DFT results

4H-SiC (space group P63mc), Ag on Si's site, 4H polytype, charge +1, spin 1, on the hexagonal site of Si, about C1 symmetry, nucleus: C with 3 Si at 1.85 to 1.86 Å and 1 Ag at 2.15 Å, with the most spin, mean of 2 alike by HSE -> principal ¹³C hyperfine value (smallest in size) 0.56 MHz, principal ¹³C hyperfine value (middle in size) 3.13 MHz, principal ¹³C hyperfine value (largest in size) 63.3 MHz, core-polarization part of the isotropic ¹³C hyperfine coupling -24.8 MHz
C (space group Fd-3m), N on C's site next to a vacancy of C, charge 0, spin 1/2, about Cs symmetry, nucleus: C with 4 C at 1.54 to 1.57 Å, 4.4 Å from the atom with the most spin, mean of 2 alike by HSE (remark: may be spin-contaminated) -> principal ¹³C hyperfine value (smallest in size) -21.4 MHz, principal ¹³C hyperfine value (middle in size) -21.7 MHz, principal ¹³C hyperfine value (largest in size) -33.2 MHz, core-polarization part of the isotropic ¹³C hyperfine coupling 3.92 MHz